Computed values

Q: What does r²SCAN+D3(BJ) give for ZrMo3S8 [Imm2] (+2% biaxial strain in the (010) plane) (remark: doubtful: the average over energy may be far from the value at the Fermi level itself, and can even change the other way)?
A: The density of states within about 0.4 eV of the Fermi level is 0.284 states/eV per atom.

Task: estimate the HSE06+D3(BJ) result for W<sub>3</sub>TaS<sub>2</sub>Se<sub>4</sub>Te<sub>2</sub> [P3m1] (0% unlike-species pairs, P3m1 ordering).
Answer: density of states within about 0.4 eV of the Fermi level 0.235 states/eV per atom